DFT results

DFT (PBEsol) predicts that InAlB2N4 in P3m1 has an elastic stiffness constant C33 of 610.6 GPa, an elastic stiffness constant C44 of 83.62 GPa, a Hill-averaged Poisson ratio of 0.344, a polycrystalline longitudinal sound velocity of 8.001 km s⁻¹, a transverse sound velocity vt of the polycrystalline aggregate of 3.900 km s⁻¹ and an elastic Debye temperature θD of 621.8 K.

DFT (LDA) predicts that BaHfO2S in P4/mmm, tetragonal (pressure: 3 GPa) has an elastic stiffness constant C33 of 272.7 GPa and an elastic stiffness constant C44 of 48.72 GPa.

rVV10 gives BN in P63/mmc, hexagonal an elastic stiffness constant C33 of 36.16 GPa and an elastic stiffness constant C44 of 2.97 GPa. Experimentally, BN (P63/mmc) has a C33 of 32.4 GPa (hexagonal) and a C44 of 6.2 GPa (hexagonal, Raman spectroscopy).

DFT (PBE) predicts that CuAu-ordered InGaP2 in P-4m2 has an elastic stiffness constant C33 of 104.6 GPa, an elastic stiffness constant C44 of 50.15 GPa, a Hill-averaged Poisson ratio of 0.255, a HV (empirical estimate) of 5.912 GPa, a polycrystalline longitudinal sound velocity of 5.231 km s⁻¹ and a transverse sound velocity vt of the polycrystalline aggregate of 3.001 km s⁻¹.

DFT (r2SCAN) gives Cd3SSeTe in P3m1, trigonal an elastic stiffness constant C33 of 80.07 GPa, an elastic stiffness constant C44 of 12.71 GPa, a Hill-averaged Poisson ratio of 0.359, a polycrystalline longitudinal sound velocity of 3.584 km s⁻¹, a transverse sound velocity vt of the polycrystalline aggregate of 1.679 km s⁻¹ and an elastic Debye temperature θD of 181.9 K.

DFT (PBEsol) predicts that ThNi4Al8 in I4/mmm, tetragonal has an elastic stiffness constant C33 of 256.3 GPa, an elastic stiffness constant C44 of 74.84 GPa, a Hill-averaged Poisson ratio of 0.235, a polycrystalline longitudinal sound velocity of 6.462 km s⁻¹, a transverse sound velocity vt of the polycrystalline aggregate of 3.805 km s⁻¹ and an elastic Debye temperature θD of 514.8 K.

DFT (PBEsol) predicts that Li3Cl2F in I4/mmm, tetragonal has an elastic stiffness constant C33 of 34.59 GPa, an elastic stiffness constant C44 of 22.79 GPa, a Hill-averaged Poisson ratio of 0.209, a polycrystalline longitudinal sound velocity of 5.123 km s⁻¹, a transverse sound velocity vt of the polycrystalline aggregate of 3.109 km s⁻¹ and an elastic Debye temperature θD of 422.5 K.

DFT (PBEsol) predicts that ReMoO6 in P4mm has an elastic stiffness constant C33 of 343.4 GPa, an elastic stiffness constant C44 of 63.86 GPa, a Hill-averaged Poisson ratio of 0.295, a polycrystalline longitudinal sound velocity of 7.848 km s⁻¹, a transverse sound velocity vt of the polycrystalline aggregate of 4.230 km s⁻¹ and an elastic Debye temperature θD of 590.4 K.